First-principles data

CsScW$_{2}$O$_{8}$ in P$\bar{3}$m1 / DFT-PBEsol / lowest optical-branch frequency at the BZ center (negative for an imaginary mode): 37.04 cm-1 / one-third of the trace of the high-frequency dielectric tensor: 3.026 / mean long-wavelength refractive index: 1.739 / double refraction (n$_{e}$ − n$_{o}$): -0.065
YAg$_{2}$Si$_{2}$ in I4/mmm / DFT-HSE06 / lowest optical-branch frequency at the BZ center (negative for an imaginary mode): 89.76 cm-1
Nb$_{2}$Os$_{3}$Sn$_{2}$ in R3m / DFT-PBEsol / lowest optical-branch frequency at the BZ center (negative for an imaginary mode): 98.73 cm-1
In$_{5}$Ga$_{2}$AsSb$_{6}$ in R3m / DFT-r2SCAN / lowest optical-branch frequency at the BZ center (negative for an imaginary mode): 22.05 cm-1
Sn$_{5}$Si$_{2}$C in P3m1, at p = 4 GPa / DFT-HSE06 / lowest optical-branch frequency at the BZ center (negative for an imaginary mode): 30.49 cm-1
ZrVGa in P4/nmm / PET-OMAD-S (machine-learned potential) / lowest optical-branch frequency at the BZ center (negative for an imaginary mode): 104.1 cm-1
TiGaSi in Cmcm, at p = 3 GPa / DFT-r2SCAN / lowest optical-branch frequency at the BZ center (negative for an imaginary mode): 113.7 cm-1
Mg$_{2}$CdSc$_{6}$In$_{3}$ in C2/m, under biaxial strain of +2.4% in the (100) plane, other dimensions fixed / PET-MAD-S 1.6 (machine-learned potential) / lowest optical-branch frequency at the BZ center (negative for an imaginary mode): 45.55 cm-1